thermal ALD, Ni(EtCp)2/O2, Ni on Ni(111) (doses: 10 Pa for 2 s then 100 Pa for 10 s, with 5 s purges) was studied in a mean-field microkinetic model on rev-vdW-DF2 (worse than guessing on published processes) (remark: this model missed its lab check; the growth of metal is probably false, as such processes give oxides; may miss an oxide, with no Hubbard U; the model has no sink for the precursor's carbon, so any that stays limits growth; saturation is unsure, as dense layers rebuild the surface; self-limited growth), where its net growth per cycle (GPC) of Ni at 200 °C equals 1.9 atoms/nm², its net growth per cycle (GPC) of Ni at 300 °C equals 1.9 atoms/nm² and its net growth per cycle (GPC) of Ni at 400 °C equals 2.3 atoms/nm².